Computed values

At the r²SCAN+SOC level, triclinic Y$_{3}$Co$_{2}$Sn$_{3}$ in #2 shows a near-Fermi-level density of states (DOS, window half-width ≈ 0.4 eV) of 0.608 states/eV per atom. At the r²SCAN+SOC level, tetragonal ordered Sr$_{0.5}$Ca$_{1.5}$Zn in #99 shows a near-Fermi-level density of states (DOS, window half-width ≈ 0.4 eV) of 0.778 states/eV per atom. According to PBEsol, trigonal Co$_{3}$Cu in #156 has a near-Fermi-level density of states (DOS, window half-width ≈ 0.4 eV) of 0.916 states/eV per atom, a near-E$_{F}$ spin polarization of -55.71 % and a maximum local spin moment of 1.610 Bohr magnetons. According to HSE06, a neutral Rh vacancy in YRh2Zn3 in P6/mmm (36-atom cell) has a near-Fermi-level density of states (DOS, window half-width ≈ 0.4 eV) of 0.413 states/eV per atom. At the HSE06 level, La2ZrScBiSb in Imm2 shows a near-Fermi-level density of states (DOS, window half-width ≈ 0.4 eV) of 0.988 states/eV per atom and a ΔH$_{mix}$ relative to La$_{2}$Sc$_{2}$BiSb (I4mm) and La$_{2}$Zr$_{2}$BiSb (I4mm) of 27.56 meV per atom. According to PBEsol, a Bi-for-Se substitution (Bi$_\text{Se}$) in tetragonal USiSe in #139 (10% Bi-doped) has a near-Fermi-level density of states (DOS, window half-width ≈ 0.4 eV) of 1.738 states/eV per atom, a near-E$_{F}$ spin polarization of 56.12 %, a cell spin magnetic moment of 14.62 Bohr magnetons and a maximum local spin moment of 1.440 Bohr magnetons. According to rVV10, a Pb-for-Zr substitution (Pb$_\text{Zr}$) in 1T-ZrTe$_{2}$ in #164 (1 in every 9 substituted) has a near-Fermi-level density of states (DOS, window half-width ≈ 0.4 eV) of 0.393 states/eV per atom. At the rev-vdW-DF2 level, rhombohedral HfZn$_{3}$Ga$_{3}$ in #166 shows a near-Fermi-level density of states (DOS, window half-width ≈ 0.4 eV) of 0.283 states/eV per atom. At the HSE06 level, a neutral Ga vacancy defect (Vac$_\text{Ga}$) (next to 8 Ga, 2 Sr and 2 Zn) in triclinic SrZn$_{3}$Ga$_{9}$ in #2 (26-site supercell) shows a near-Fermi-level density of states (DOS, window half-width ≈ 0.4 eV) of 0.311 states/eV per atom. At the r²SCAN+SOC level, a Se-for-S substitution (Se$_\text{S}$) in hexagonal NbS in #187 (5.56% Se-doped) shows a near-Fermi-level density of states (DOS, window half-width ≈ 0.4 eV) of 0.583 states/eV per atom. At the HSE06 level, TiV2Si6 in C222 shows a near-Fermi-level density of states (DOS, window half-width ≈ 0.4 eV) of 0.255 states/eV per atom. At the optB88-vdW level, rhombohedral Zr$_{6}$Ti$_{12}$O in #166 shows a near-Fermi-level density of states (DOS, window half-width ≈ 0.4 eV) of 1.254 states/eV per atom. According to HSE06, a neutral Al antisite on the Ru site (Al$_\text{Ru}$) in tetragonal MoRu$_{4}$Al$_{3}$ in #123 (32-site supercell) (remark: doubtful: the average over energy may be far from the value at the Fermi level itself, and can even change the other way) has a near-Fermi-level density of states (DOS, window half-width ≈ 0.4 eV) of 0.216 states/eV per atom. At the r2SCAN level, D022 VAl$_{3}$ shows a near-Fermi-level density of states (DOS, window half-width ≈ 0.4 eV) of 0.250 states/eV per atom. According to SCAN+rVV10, hexagonal VNiP in #189 has a near-Fermi-level density of states (DOS, window half-width ≈ 0.4 eV) of 0.832 states/eV per atom. According to r2SCAN, a Sr-for-Y substitution (Sr$_\text{Y}$) in monoclinic YRuAl$_{11}$ in #12 (1 in every 4 substituted) has a near-Fermi-level density of states (DOS, window half-width ≈ 0.4 eV) of 0.376 states/eV per atom. According to r2SCAN, a neutral H interstitial in BaPd2Al5 in Immm (32-atom cell) has a near-Fermi-level density of states (DOS, window half-width ≈ 0.4 eV) of 0.292 states/eV per atom. At the HSE06 level, a neutral Ru vacancy defect (Vac$_\text{Ru}$) in trigonal Ru$_{2}$RhAl$_{3}$ in #164 (36-site supercell) shows a near-Fermi-level density of states (DOS, window half-width ≈ 0.4 eV) of 0.256 states/eV per atom. At the r²SCAN+SOC level, a Pd-for-Cu substitution (Pd$_\text{Cu}$) in tetragonal Ni$_{4}$Cu$_{4}$Zn in #139 (1 in every 12 substituted) shows a near-Fermi-level density of states (DOS, window half-width ≈ 0.4 eV) of 1.002 states/eV per atom. At the r²SCAN+SOC level, a S-for-C substitution (S$_\text{C}$) (site 3 of 3) in trigonal TaNb$_{5}$C$_{6}$ in #164 (1 in every 24 substituted) shows a near-Fermi-level density of states (DOS, window half-width ≈ 0.4 eV) of 0.306 states/eV per atom. According to OFR2, Zr5Te6 in P-3m1 has a near-Fermi-level density of states (DOS, window half-width ≈ 0.4 eV) of 0.605 states/eV per atom. At the r2SCAN level, an Y-for-La substitution (Y$_\text{La}$) (12-fold site) in tetragonal MgLaSn$_{2}$ in #121 (1 in every 8 substituted) shows a near-Fermi-level density of states (DOS, window half-width ≈ 0.4 eV) of 0.270 states/eV per atom. According to SG4, rhombohedral Ti$_{2}$V$_{3}$Fe in #166 has a near-Fermi-level density of states (DOS, window half-width ≈ 0.4 eV) of 1.107 states/eV per atom. At the PBEsol level, CuMoO$_{4}$-III (remark: not the ground state) shows a near-Fermi-level density of states (DOS, window half-width ≈ 0.4 eV) of 0.228 states/eV per atom, a near-E$_{F}$ spin polarization of -15.15 % and a maximum local spin moment of 0.540 Bohr magnetons.